DFT results

HSE03 run on Ti4GeC2Sb [P-6m2] finished: DOS within ~0.2 eV of EF = 0.467 states/eV per atom
r2SCAN+rVV10+SOC run on Y2Zn [I4/mcm] finished: DOS within ~0.2 eV of EF = 1.492 states/eV per atom
r²SCAN run on Pt2Al3 [P-3m1] finished: DOS within ~0.2 eV of EF = 0.164 states/eV per atom
HSE06 run on cubic TiNb3CN3 [Pm-3m] (remark: doubtful: the k-mesh, or the interpolation on it, may be too coarse) finished: DOS within ~0.2 eV of EF = 0.449 states/eV per atom